Within HSE06 on r2SCAN geometries, a Ga atom (bonded to 4 O; 3.25 Å from the defect) at an O vacancy with one H 3.1 Å away (charge -1; as H on metal; the missing O was bonded to 1 Ga and 2 Zn; the metals nearest to the vacant site are Zn at 1.6 Å, Ga at 1.6 Å, Zn at 2.2 Å, Zn at 2.6 Å and In at 3.3 Å) in amorphous oxide with a metal composition of In:Ga:Zn = 2:1:1 (remark: such values missed their lab check; a learned potential made the glass; the structure isn't a minimum in HSE06; it may ionize in a larger cell; metals trap two of the electrons, and in HSE06 such forms are almost never as stable as charge +1; the sign means little, as η is near 1) is found to have a C_Q (e²qQ/h) of ⁷¹Ga of 10.3 MHz.